Computed values

VTiNbS6 (space group Cm) was studied in HSE06+D3(BJ), where its net magnetic moment μ equals 0.2 μB per atom.
Mn8Co10NiPd (space group I4/mmm) ((001) biaxial strain, ε = +1.2%) was studied in DFT-PBEsol, where its net magnetic moment μ equals 1.7 μB per atom.
Within v2-sregTM, Sc2Fe3Ir (space group R-3m) (all spins aligned parallel) is found to have a net magnetic moment μ of 0.9 μB per atom.
C15 UIr2 was studied in optPBE-vdW, where its net magnetic moment μ equals 0.5 μB per atom.
EuAg4Sn (space group F-43m) was studied in PBEsol+SOC, where its net magnetic moment μ equals 1.1 μB per atom.
Fe5CoRh2 (space group I4/mmm) ((001) biaxial strain, ε = -2.25%) was studied in DFT-HSE06, where its net magnetic moment μ equals 2.4 μB per atom.
FeIr3 (space group Pm-3m) (under uniaxial strain of +2.25% in the [110] direction, other dimensions fixed) was studied in DFT-PBEsol, where its net magnetic moment μ equals 0.0 μB per atom.
Ni6ZnIn (space group P-6m2) (ferromagnetic (0001) planes stacked antiferromagnetically) was studied in DFT-r2SCAN, where its net magnetic moment μ equals 0.3 μB per atom.
Sc2FeZn4Ge2 (space group I4/mmm) was studied in vdW-DF2, where its net magnetic moment μ equals 0.2 μB per atom.
Within DFT-PBEsol, Pd3Co4Ru (space group Cm) is found to have a net magnetic moment μ of 1.0 μB per atom.
Within DFT-PBEsol, Mn3Fe3Pd2Ni4 (space group P2/m) is found to have a net magnetic moment μ of 1.9 μB per atom.
HfVS4 (space group P-3m1) was studied in MS-B86bl, where its net magnetic moment μ equals 0.2 μB per atom.
PuRhIn (space group P-62m) was studied in HISS (remark: not the ground state), where its net magnetic moment μ equals 1.8 μB per atom.
CrHfF6 (space group I4/mmm) (under 6 GPa) was studied in DFT-HSE06, where its net magnetic moment μ equals 0.5 μB per atom.
Within DFT-HSE06, Mn2CrS6 (space group C2/m) is found to have a net magnetic moment μ of 0.9 μB per atom.
Pd3Co2In2 (space group C2/m) ((100) biaxial strain, ε = +1.5%) was studied in MVS, where its net magnetic moment μ equals 0.6 μB per atom.
Within DFT-r2SCAN, Ti2Cu (space group Fd-3m) is found to have a net magnetic moment μ of 0.5 μB per atom.
Within DFT-PBEsol, Co2Pt7 (space group P-31m) is found to have a net magnetic moment μ of 0.7 μB per atom.
Hf8CoPd3 (space group P4/mmm) was studied in DFT-PBEsol, where its net magnetic moment μ equals 0.0 μB per atom.
Within r2SCAN+D3(BJ), YFeI (space group P-3m1) (on the lattice of YGaI) is found to have a net magnetic moment μ of 0.6 μB per atom.
Within DFT-PBEsol, Fe2Si (space group P-3m1) (under uniaxial strain of +1.6% in the [0001] direction, other dimensions fixed) is found to have a net magnetic moment μ of 0.7 μB per atom.
CrCu2ZnN (space group P4/mmm) was studied in DFT-r2SCAN, where its net magnetic moment μ equals 0.6 μB per atom.
Co3CuAl2 (space group P3m1) (at 1.5 GPa) was studied in DFT-r2SCAN, where its net magnetic moment μ equals 0.8 μB per atom.
Co5Pd2Ni (space group R3m) was studied in DFT-r2SCAN, where its net magnetic moment μ equals 1.3 μB per atom.